Computed values

Q: What does DFT (r2SCAN) give for a neutral In vacancy (site 1 of 7) in In7AlAs6Sb2 in Pm (32-atom cell)?
A: The mean radial shift ⟨Δr⟩ of the defect's first neighbours (negative if inward) is -0.248 Å and the maximum displacement of a host atom from its unrelaxed position is 0.391 Å.

Q: What does hybrid DFT (HSE06) give for the (010) surface of Sc2InN3 in Immm (9.2 Å film)?
A: The VBM depth below vacuum is 4.53 eV.

Q: What does SevenNet-l3i5 (machine-learned potential) give for the (110) surface of TiNiCu in I4mm (6.5 Å film)?
A: The surface energy is 1.45 J/m^2.

Q: What does hybrid DFT (HSE06) give for wurtzite beryllium telluride(11-20) in #186 (t_film = 16.0 Å)?
A: The EA is 2.77 eV.

Q: What does DFT (LDA) give for a two-dimensional (2D) nanosheet of TiPBr in #156 (2 ML) (remark: doubtful)?
A: The VBM depth below vacuum is 5.23 eV.

Q: What does r2SCAN+D4 give for ordered Mg0.4Zn0.6Te(010) in #160 (t_film = 8.7 Å)?
A: The surface energy is 0.38 J/m^2.

Task: estimate the hybrid DFT (HSE06) result for a substitutional Hg impurity at the Ag site in silver aluminum ditelluride (AgAlTe2) in #122 (doped with 12.5% mercury).
Answer: calculated E_LUMO − E_HOMO 0.000 eV and max. atomic spin moment ms 0.248 μB

Q: What does DFT-PBEsol give for a (100) slab of mercury(II) telluride (HgTe) in #119 (t_film = 14.7 Å)?
A: The average DOS within approximately ±0.2 eV of the Fermi level is 0.363 states/eV per atom.

Task: estimate the DFT-PBE result for a (11-20) film of Ti (about 9 Å thick) (remark: doubtful).
Answer: average DOS within approximately ±0.2 eV of the Fermi level 1.103 states/eV per atom

Q: What does LAK give for a neutral Al-on-Sc antisite defect in ordered Sc0.5Al0.25Ga0.25N in #123 (32-atom cell, chemical potentials of the pure elements) (remark: doubtful: it includes the strain energy of another functional's geometry)?
A: The E_f is 1.28 eV.

Q: What does DFT-PBE give for fluorite-type nickel disilicide (remark: doubtful)?
A: The average DOS within approximately ±0.4 eV of the Fermi level is 0.269 states/eV per atom.

Q: What does r2SCAN+D3(BJ) give for intermetallic BaCu2Ga(11-20) in #166 (t_film = 8.7 Å)?
A: The workfunction is 3.08 eV.

Q: What does DFT-PBE give for a neutral P vacancy (next to 3 W) in ordered W0.5Mo0.5PCl in #156 (24-atom cell, chemical potentials of the pure elements) (remark: doubtful: it includes the strain energy of another functional's geometry)?
A: The E_f is 2.40 eV.

Task: estimate the DFT (LDA) result for a substitutional P impurity at the Sn site in ordered Sn0.25Si0.75 in #156 (1 in every 9 substituted) (remark: doubtful).
Answer: total spin magnetic moment of the cell 0.000 μB and max. atomic spin moment ms 0.000 μB

Q: What does PBEsol+D3 give for a (110) slab of indium gallium phosphide InGa2P3 in #36 (t_film = 7.8 Å) (remark: doubtful: it includes the strain energy of another functional's geometry)?
A: The surface energy is 0.85 J/m^2.

Task: estimate the rev-vdW-DF2 result for Pb2TeS in P4/mmm.
Answer: Debye temperature (elastic) 193.8 K